DFT results

WSe2 (P-6m2), at 600 K by r2SCAN+rVV10 => lattice contribution to the thermal conductivity 19 W/(m K), κ<sub>lat</sub> without phonon-isotope scattering 19 W/(m K), lattice thermal conductivity of a polycrystal with 100 nm grains 10 W/(m K), lattice thermal diffusivity α<sub>L</sub> 9.6 mm²/s, isochoric heat capacity Cv 1.95 MJ/(m³ K), heat-capacity-weighted anharmonic linewidth (% of frequency) 0.49
GeIrS (P2<sub>1</sub>/c), at 300 K by r²SCAN => phonon thermal conductivity along the a axis 19 W/(m K), phonon thermal conductivity along b 24 W/(m K), lattice thermal conductivity along the c axis 22 W/(m K)
Sr<sub>3</sub>CoInO<sub>6</sub> (R-3c), at 600 K by r2SCAN+U => phonon thermal conductivity along the a axis 2.9 W/(m K), phonon thermal conductivity along b 2.9 W/(m K), lattice thermal conductivity along the c axis 4.7 W/(m K)
MnGa (R-3m), at 600 K by r²SCAN (remark: metallic, and in good metals electrons carry most of the heat; the lattice part leaves out scattering by electrons, so may be too high) => lattice contribution to the thermal conductivity 0.98 W/(m K), κ<sub>lat</sub> without phonon-isotope scattering 0.98 W/(m K), lattice thermal conductivity of a polycrystal with 100 nm grains 0.91 W/(m K), lattice thermal diffusivity α<sub>L</sub> 0.35 mm²/s, isochoric heat capacity Cv 2.80 MJ/(m³ K), heat-capacity-weighted anharmonic linewidth (% of frequency) 5.2
WSeS (P-6m2), at 600 K by r2SCAN+rVV10 => lattice contribution to the thermal conductivity 35 W/(m K), κ<sub>lat</sub> without phonon-isotope scattering 38 W/(m K), lattice thermal conductivity of a polycrystal with 100 nm grains 16 W/(m K), lattice thermal diffusivity α<sub>L</sub> 17 mm²/s, isochoric heat capacity Cv 2.08 MJ/(m³ K), heat-capacity-weighted anharmonic linewidth (% of frequency) 0.42
MgFeIrO<sub>6</sub> (P-31c), at 300 K by r2SCAN+U (remark: metallic, and in good metals electrons carry most of the heat; the lattice part leaves out scattering by electrons, so may be too high) => phonon thermal conductivity along the a axis 5.7 W/(m K), phonon thermal conductivity along b 5.7 W/(m K), lattice thermal conductivity along the c axis 5.6 W/(m K)
KPd<sub>2</sub>O<sub>3</sub> (R-3m), at 600 K by r²SCAN => lattice contribution to the thermal conductivity 4.1 W/(m K), κ<sub>lat</sub> without phonon-isotope scattering 4.1 W/(m K), lattice thermal conductivity of a polycrystal with 100 nm grains 3.3 W/(m K), lattice thermal diffusivity α<sub>L</sub> 1.7 mm²/s, isochoric heat capacity Cv 2.34 MJ/(m³ K), heat-capacity-weighted anharmonic linewidth (% of frequency) 2.1
antifluorite Na<sub>2</sub>Se, at 300 K by r2SCAN+rVV10 => lattice contribution to the thermal conductivity 5.5 W/(m K), κ<sub>lat</sub> without phonon-isotope scattering 5.6 W/(m K), lattice thermal conductivity of a polycrystal with 100 nm grains 4.0 W/(m K), lattice thermal diffusivity α<sub>L</sub> 3.6 mm²/s, isochoric heat capacity Cv 1.55 MJ/(m³ K), heat-capacity-weighted anharmonic linewidth (% of frequency) 1.8
YIn(BO<sub>3</sub>)<sub>2</sub> (R-3), at 600 K by r²SCAN => phonon thermal conductivity along the a axis 5.4 W/(m K), phonon thermal conductivity along b 5.4 W/(m K), lattice thermal conductivity along the c axis 4.6 W/(m K)
SrCa2WO6 (R3), at 600 K by r²SCAN => lattice contribution to the thermal conductivity 2.0 W/(m K), κ<sub>lat</sub> without phonon-isotope scattering 2.0 W/(m K), lattice thermal conductivity of a polycrystal with 100 nm grains 1.7 W/(m K), lattice thermal diffusivity α<sub>L</sub> 0.75 mm²/s, isochoric heat capacity Cv 2.73 MJ/(m³ K), heat-capacity-weighted anharmonic linewidth (% of frequency) 6.5
La4Ga2O9 (P21/c), at 300 K by r²SCAN => phonon thermal conductivity along the a axis 1.9 W/(m K), phonon thermal conductivity along b 1.5 W/(m K), lattice thermal conductivity along the c axis 1.7 W/(m K)
SrCa<sub>2</sub>Sb<sub>2</sub> (P-3m1), at 300 K by r2SCAN+rVV10 => lattice contribution to the thermal conductivity 3.1 W/(m K), κ<sub>lat</sub> without phonon-isotope scattering 3.1 W/(m K), lattice thermal conductivity of a polycrystal with 100 nm grains 2.1 W/(m K), lattice thermal diffusivity α<sub>L</sub> 2.8 mm²/s, isochoric heat capacity Cv 1.11 MJ/(m³ K), heat-capacity-weighted anharmonic linewidth (% of frequency) 1.5